Computed values

Formula & Space group & Case & Method & Result \\
\hline
infinite-layer SrCuO₂ & P4/mmm, tetragonal & Si-on-Cu substitution (Si_Cu), dopant: Si, 25% & PBEsol+DMFT & largest long-lived d-shell local moment in the paramagnetic state 0.966 μ_B; instantaneous d-shell moment (maximum over sites) 0.991 μ_B \\
rhombohedral Ta₃WC₃ & R3m, rhombohedral & neutral O at an interstitial site (Oᵢ), simulation box of 28 atoms & DFT (PBEsol) & density of states within about 0.4 eV of the Fermi energy 0.373 states/eV per atom \\
tetragonal Y₂AgCu₄Ga₃ & P4̄m2, tetragonal & neutral vacant Y site (Va_Y), 30-atom cell, chemical potentials of the pure elements & DFT (PBEsol) & defect formation energy 4.06 eV \\
hexagonal LaRhGa(101̄0) & P6̄2m, hexagonal & film thickness 12.3 Å & PET-MAD-S 1.6 (machine-learned potential) & surface energy σ 1.09 J/m2 \\